Computed values

Compound	Space group	Case	Theory	Remark	Result
Ta	Im-3m	molybdenum-vacancy complex (Mo_{Ta}–Vac_{Ta}), at the energy minimum of the migration path	DFT-r2SCAN	the same calculation in PBEsol missed its lab check	algebraically smallest eigenvalue of Pij, the elastic dipole tensor (positive if the crystal expands) -14.5 eV; intermediate eigenvalue of the elastic dipole tensor (positive for lattice expansion) -13.1 eV; maximum eigenvalue of the elastic dipole tensor Pij (positive = expansive) -13.1 eV
aminated monoclinic HfO2(001), with 3.8 bridging NH2 and 3.8 bridging OH per nm²	-	etch step *Hf + *NH2 + HF(g) + H2O(g) → *Hf-F + H2O(g) + NH3(g) (HF turning NH2 into NH3, with H2O as the proton's relay), A = 1.06 nm² per surface cell	HSE06-D3(BJ)//r2SCAN+rVV10	not checked against measurements; a better way to the gas may need less; the surface is metastable, as it has a lower form	co-desorption energy of the two gaseous products 1.76 eV
C2H2/Ti5Si3(0001) with mixed Si/Ti termination	-	-	rev-vdW-DF2	this method missed its lab check; the program warned about an electronic state	E_ads (negative if bound) -4.37 eV; formation energy relative to CH4(g) and H2(g) 0.13 eV
underdense amorphous InGaZnO4 of density 5.24 g/cm³	-	In atom (bonded to 6 O at 2.14 to 2.29 Å), undefected host, quenched structure no. 6	LAK on r2SCAN geometries	such values missed their lab check, which had only other elements; a learned potential made the glass	C_Q (e²qQ/h) of ¹¹⁵In 98 MHz
alpha-Si3N4	-	arsenic substituting for nitrogen (As_{N}), at the 6c position, 3 × Si at ⟨d⟩ = 1.73 Å	r2SCAN with HSE06 band edges	a charge may not be stable; an unsure finite-size correction; the carriers may be the host's own; the host's gap may be too narrow	(+4/+2) charge transition level above the VBM 0.08 eV; (+4/+2) charge transition level below the CBM 6.05 eV
WC (tungsten carbide)	P-6m2	free-standing 0.83 nm diameter [10-10] nanowire, W13C13 per period, 26 atoms in total	DFT-r2SCAN	not checked against measurements; magnetic here, unlike the bulk, perhaps spuriously	energy ΔE above the bulk crystalline phase (T = 0 K) 1.398 eV atom⁻¹; excess energy per unit nominal surface area at 0 K 4.43 J m-2
non-crystalline In–Ga–Zn oxide with [In]:[Ga]:[Zn] = 5:1:3	-	O atom (neighbours Zn at 1.88 Å (which has 4 O), Zn at 1.91 Å (4 O), In at 2.07 Å (5 O); 3.73 Å from the defect) at an O vacancy (charge 0; the missing O was bonded to 3 In; nearest metals In at 2.0 Å, Zn at 2.2 Å, In at 2.4 Å, In at 2.5 Å and In at 2.9 Å), 1 eV broadening, energies calibrated against the measured ZnO peak	r2SCAN with half a core hole	such values missed their lab check; a learned potential made the glass; the structure isn't a minimum in HSE06; it may ionize in a larger cell	E_onset (O K-edge, σ = 0.25 Mb) 531.24 eV; O K-edge XAS centroid (528–548 eV) 538.75 eV; O K-edge XAS peak position (1st of 2 peaks) 536.5 eV; O K-edge XAS peak position (peak 2 of 2) 539.7 eV
a free-standing (001) film of 6 cation layers cut from polar orthorhombic (Pca21) Hf0.5Zr0.5O2	-	polar axis c, Hf and Zr in alternate planes, with 3 H2O taken up on each face per 26 Å² cell, faces named by its polarization as cut	HSE06 on r2SCAN+rVV10 geometries	not checked against measurements; the film left that phase as it relaxed, and what it became depends on the search	surface excess energy per unit area relative to the parent crystal and gaseous H2O at 0 K, averaged over both sides -0.159 J m-2; excess energy over the bulk monoclinic (P21/c) polymorph and free H2O molecules at 0 K 23.4 meV per cation
hydrogen-terminated silicon (110) with one Si-H bond per top-layer atom	-	etch step F2(g) → F (on a further H) + F (on the site's neighbour Si), with the surface's Si-H parted, which frees HF (the first reaction of F2 near the Si-Si chain bond of (*Si)(*SiH)2SiF), 1.25 nm² slab model	r2SCAN+rVV10	not checked against measurements	ΔE_rxn from isolated reactants to product -6.93 eV
a 3-atom Pt cluster on 4H-SiC(0001), with one H on each top Si atom	-	lowest form found, including any reaction with the surface	DFT-PBEsol	the same calculation in r2SCAN+rVV10 missed its lab check; it reacts with the surface, and a lower structure may well be missing; the program warned about an electronic state	binding energy per atom relative to free atoms (positive = bound) 5.48 eV
h-BN	P63/mmc	vacancy–hydrogen complex (Vac_{B}–H_{i}), at the measured lattice, charge 0, Cs symmetry, local vibrational mode: the only one, mainly a stretch of N-H	DFT-r2SCAN	-	v = 0 → 1 transition wavenumber in this mode's one-dimensional anharmonic potential 3073 cm-1; anharmonic first-overtone frequency 5845 cm-1; anharmonic fundamental frequency with H replaced by D 2303 cm-1; ν(H)/ν(D) (anharmonic) 1.334; relative frequency shift due to anharmonicity Δν_anh/ν_harm -7.5 %
gaseous LaCl2(OMe)	-	-	PBE0-D3(BJ)	-	permanent electric dipole moment 4.60 D; energy of the highest-lying occupied molecular orbital -8.16 eV; calculated HOMO–LUMO gap 6.14 eV; zero-point vibrational energy 111.5 kJ/mol; standard molar entropy S°_m(298 K) 408 J/(mol K); calculated harmonic wavenumber of the strongest IR absorption band 1157 cm-1
SiClF3* → SiClF2* + F* on the Si-terminated CoSi2(111) surface	-	-	harmonic transition-state theory on r2SCAN+rVV10//rev-vdW-DF2	the same calculation in rev-vdW-DF2 missed its lab check on barriers	log10 of the forward rate coefficient in s⁻¹ at 200 °C 0.4; log10 of the forward rate coefficient in s⁻¹ at 300 °C 2.4; log10 of the forward rate coefficient in s⁻¹ at 400 °C 3.9; log10 of the backward rate constant in site⁻¹ s⁻¹ at 300 °C and unit coverages -2.2; log10 of the reaction probability per gas-surface collision at 300 °C -11.0
adsorbed NH2 on the (211) surface of iridium	-	lateral cell area: 1.09 nm²	rev-vdW-DF2	at best metastable in rev-vdW-DF2; lies above a mixture of thinner and denser layers in rev-vdW-DF2	work function for an areal density of 16.4 adsorbates per nm² 3.20 eV; Bader net charge per adsorbed species (mean) at 16.4/nm² -0.31 e
interstitial molecular O2 in amorphous gallium zinc oxide (Ga:Zn = 1:5)	-	at a site beside a void where it rests at charge 0 as a triplet O2 molecule, with O bonded to Zn at 2.29 Å, and O bonded to Zn at 2.44 Å, Fermi level at the conduction band minimum, against O2 gas	DD-PBE0	a learned potential made the glass; not checked against measurements, and a related check on crystals missed; without dispersion; one site in one model; includes a lasting rearrangement of the glass	E^f (q = -2) -1.11 eV
amorphous SiO2 with 4.1 OH per nm²	-	reaction [C5H9O2]* + Ru(EtCp)2 → EtCp* + [C5H9O2]Ru(EtCp) (Ru(EtCp)2 = bis(ethylcyclopentadienyl)ruthenium) at a full inhibitor layer of pivalic acid (bound by tBuCOOH + OH* → C5H9O2* + H2O; 2.8 per nm²), 1.45 nm² cell, gas at 10 Pa	transition-state theory on HSE06-D3(BJ)//r2SCAN+rVV10	not checked against measurements; from a constrained structure, not a true saddle; one patch of a glass that a learned potential made; the final products' energy is unknown; the slab has a lower form; with estimated vibrations	log10 of the site-normalised net rate (s⁻¹) at 150 °C, parallel reactions not considered -56.4; log10 of the site-normalised net rate (s⁻¹) at 250 °C, parallel reactions not considered -46.3; log10 of the site-normalised net rate (s⁻¹) at 350 °C, parallel reactions not considered -39.3